| formula | space group | system | theory | result |
|---|---|---|---|---|
| InNa2SbI3Br3 | P1, No. 1 | - | PBEsol | longitudinal acoustic velocity (polycrystalline average) 2.205 km/s; S-wave velocity of the polycrystalline material 1.037 km/s; Debye temperature Θ_D from the average sound velocity 105.0 K |
| M-type TaLuO4 | - | -1.6% (001) biaxial strain | r2SCAN+SOC | calculated energy band gap 4.45 eV |
| Ag2ZrCl6 | R-3 | - | r2SCAN+SOC | atomic volume 25.4 Å3/atom |
| InBiV2O8 | I-4m2 | - | PBEsol | reciprocal of the direction-averaged inverse hole effective mass 1.290 m_0; maximum zone-centre phonon frequency ω_max of the modelled cell 891.4 cm-1 |
| MgTlO6I | P312 | - | vdW-DF-cx | calculated energy band gap 0.00 eV |
| Sc3La | Cmmm, No. 65 | - | PBEsol | density of states within about 0.2 eV of the Fermi energy 1.380 states/eV per atom; shear modulus (VRH average) 30.27 GPa; Young's modulus (Voigt–Reuss–Hill average) 74.43 GPa; direction-averaged Drude plasma frequency 3.188 eV; orientation-averaged ρλ product 13.39 10⁻¹⁶ Ω m²; Poisson's ratio from the Hill-averaged bulk and shear moduli 0.229 |
| La3TeS2 | P-3m1, No. 164 | - | HSE06 | calculated energy band gap 0.00 eV |
| HfMgF6 | Fm-3m, No. 225 | - | PBEsol | bulk modulus 78 GPa |